Simulation summary

* K2ZrGeSe4 in I-42m: r2SCAN meta-GGA volume 30 Å^3/atom
* γ-Si3N4 in Fd-3m: time-dependent r²SCAN energy loss at the strongest EEL peak by time-dependent density functional theory 26.7 eV
* Th3Si4 in P-4m2: r2SCAN meta-GGA magnetic moment 0.0 μB/atom
* Ru4Y8N3 in P4mm: r²SCAN+rVV10 (remark: the magnetic order is undecided) largest atomic magnetic moment 1.02 μ_B, magnetisation μ_0M 0.06 T, absolute value of the spin polarization at E_F 9 %, min(E_non-FM) − E_FM 0.0 meV per magnetic atom